Simulation summary

Formula	System	Method	Remark	log10 γ (reaction probability per gas-phase collision with the surface, no blocking by the layer, 300 °C)
reaction Mo(PhMe)2* → Mo(PhMe)* + PhMe* on Mo(110) precovered with 9.1 H per nm²	1.75 nm² surface supercell	harmonic transition-state theory on r2SCAN+rVV10//rev-vdW-DF2	the same calculation in rev-vdW-DF2 missed its lab check on clean surfaces' barriers; the path may rise further; any barrier to entering the layer is left out; only an estimate, as no saddle converged; may be too fast, as any rise to the separated fragments isn't counted	0.0